r2SCAN+rVV10 gives bis(cyclopentadienyl)ruthenium adsorbed on a full inhibitor layer of aniline (bound by aniline → C6H6N* + ½ H2; 1.9 per nm²) on pristine Ru(0001) (1.57 nm² periodic slab model) a shortest adsorbate–surface H–Ru distance (H of the adsorbate, Ru of the surface) of 2.79 Å, a precursor Ru height relative to the top of the undisturbed layer (highest heavy atom) of 2.6 Å and a sum of the Bader net atomic charges over the adsorbed molecule of -0.05 e.